## bare monoclinic HfO2(001), surface O atom (bonded to 2 Hf, and to Si of the adsorbate; 0.3 Å above the adsorbate-free surface's top heavy atom) beside reacted SiCl4 (split into Cl3Si (on Hf and O) and Cl (on Hf)), coverage 0.95 per nm²
r2SCAN on r2SCAN+rVV10 geometries results
remark: the surface is metastable, as it has a lower form; includes a rearrangement of the slab; other products may be lower
Bader charge on O in the ground state: -1.51 e
Q_Bader of O (final state, incl. core-hole charge): -0.89 e

## hafnon (hafnium(IV) silicate), (Ti_Hf + F_O) complex, defect charge of +1
DFT (r2SCAN) results
mean Bader charge on 2 O atoms at 3.4 Å from the defect centre: -1.48 e
mean Bader charge on 2 O atoms at 3.8 Å from the defect centre: -1.48 e
Bader charge of one Si atom 4.0 Å from the defect center: 3.19 e
Bader charge of one O atom 4.9 Å from the defect center: -1.46 e

## α-cristobalite SiO2(101) with 4.9 single silanols per nm², surface O atom (bonded to Si, and to V of the adsorbate; 0.3 Å below the adsorbate-free surface's top heavy atom) beside the adsorbed product of the step O-H* + V(NMe2)4 → O-V(NMe2)3* + HNMe2, coverage 0.61 per nm²
r2SCAN on r2SCAN+rVV10 geometries results
remark: the product may have lower forms
Bader charge on O in the ground state: -1.44 e
Q_Bader of O (final state, incl. core-hole charge): -0.84 e

## OH-terminated β-Ga₂O₃(010) with 5.8 terminal and 5.8 bridging hydroxyls per nm², O atom (in C4H10GaO3; bonded to H and O; donating an H bond to O) of the adsorbed product of the step O-GaEt2* + O3 → O-GaEt(CH2CH2-OOOH)* (earlier: GaEt3 binds at O-H and loses Et as C2H6), 0.73 nm⁻² coverage
r2SCAN on r2SCAN+rVV10 geometries results
remark: the product may have lower forms
Bader charge on O in the ground state: -0.61 e

## hexagonal La2O3 in P-3m1, Si on La's site next to Sr on La's site, charge -2
DFT (r2SCAN) results
Bader charge of one O atom 3.3 Å from the defect center: -1.39 e
Bader charge of one O atom 3.5 Å from the defect center: -1.55 e
mean Bader charge on 2 O atoms at 3.6 Å from the defect centre: -1.36 e
Bader charge of one La atom 3.8 Å from the defect center: 2.07 e
mean Bader charge on 2 O atoms at 4.1 Å from the defect centre: -1.38 e
Bader charge of one La atom 4.5 Å from the defect center: 2.08 e

## Mo₂C (molybdenum hemicarbide) in Pbcn, Oᵢ, a further low-energy site, O surrounded by 4 Mo and 3 C, offset 1.54 Å from the closest undisplaced Mo position
DFT (r2SCAN) results
partial charge on oxygen from Bader analysis: -1.15 e
V_Bader(O): 7.9 Å^3

## α-quartz germanium(IV) oxide, (V_Ge + F_O) complex, defect charge of -1
DFT (r2SCAN) results
Bader charge of one O atom 1.4 Å from the defect center: -0.58 e
Bader charge of one O atom 2.3 Å from the defect center: -0.62 e
Bader charge of one O atom 2.4 Å from the defect center: -1.22 e
Bader charge of one Ge atom 3.0 Å from the defect center: 2.49 e
mean Bader charge on 2 Ge atoms at 3.1 Å from the defect centre: 2.46 e
Bader charge of one Ge atom 3.6 Å from the defect center: 2.56 e

## hydroxylated α-Al₂O₃(0001) termination with 15.3 μ-OH/nm², surface O atom (bonded to 2 Al, and to Sb of the adsorbate; accepting an H bond from O; level with the adsorbate-free surface's top heavy atom) beside the adsorbed product of the step O-H* + SbCl3 → O-SbCl2* + HCl, 0.73 nm⁻² coverage
r2SCAN on r2SCAN+rVV10 geometries results
remark: the product may have lower forms
Bader charge on O in the ground state: -1.44 e